Computed values

BF3/Si(111):H, with each top-layer Si bonded to a single H, adsorbed without dissociation, 0.87/nm² by r2SCAN+rVV10 (remark: not checked against measurements) -> adsorption energy (negative if bound) -0.17 eV
non-crystalline In-Zn oxide of metal composition In:Zn = 1:1, In atom (bonded to 5 O; to 6 O without the defect; 2.53 Å from the defect) at an O vacancy holding two H (charge 0; as two H on metals; the missing O was bonded to 4 In; nearest metals In at 2.1 Å, In at 2.1 Å, In at 2.3 Å, In at 2.5 Å and In at 3.5 Å) by r2SCAN (remark: not checked against measurements; a learned potential made the glass; includes a lasting rearrangement of the glass; with the core hole its sign may differ) -> initial-state In 1s binding-energy shift (relative to its element's mean in the defect-free film) 0.04 eV, initial-state In 1s binding-energy shift (relative to the same atom without the defect) 0.31 eV
amorphous In-Ga-Zn-O (In:Ga:Zn = 3:1:1), O atom (bonded to 2 In and 2 Zn; 3.27 Å from the defect) at interstitial H (charge +1; as a hydroxyl; nearest metals Ga at 2.4 Å, Zn at 2.7 Å, Zn at 2.8 Å, Zn at 2.9 Å and Ga at 3.0 Å) by HSE06 on r2SCAN geometries (remark: such values missed their lab check; a learned potential made the glass) -> quadrupole coupling C_Q of ¹⁷O -2.26 MHz
bare AlN(10-10) surface, surface Al atom (bonded to 4 N, and to In of the adsorbate; 1.0 Å below the adsorbate-free surface's top heavy atom) beside intact adsorbed InMe3, 1.08 nm⁻² coverage by r2SCAN+rVV10 (remark: partly dissociated, with a bond stretched by over 18%; at best metastable, as a reacted form is lower) -> shortest bond length Al-N 1.84 Å, longest bond length Al-N 1.89 Å, bond length Al-In (to the adsorbate) 2.65 Å